First-principles data

TaNbRu4Cu2 (I4/mmm) was studied in SevenNet-0 (machine-learned potential), where its ΔEf equals 0.0 eV atom⁻¹.